First-principles data

According to r2SCAN+D4, a neutral Sr-on-La antisite defect (Sr_La) (site 2 of 4) in Sr₃La₄O₉ (space group R3, no. 146) (32-site supercell, all Δμ = 0 relative to the elemental phases) has a formation energy of 3.89 eV.
At the PET-MAD-S 1.6 (machine-learned potential) level, Pb3SnTe3S (space group Cm) shows a B_0 of 26 GPa.
According to PBEsol, a (100)-oriented surface of LaCu₂GaSn (space group P4/nmm, no. 129) (6.6 Å thin film) (remark: doubtful: the cells may differ in a second way, such as a distortion that only some of them made, so their differences needn't come from the stated change) has a surface energy γ of 1.35 J m⁻².
At the HSE06 level, AgNbSeS2 (space group Cmc21) (remark: doubtful: it includes the strain energy of another functional's geometry) shows an enthalpy of formation of -0.72 eV atom⁻¹.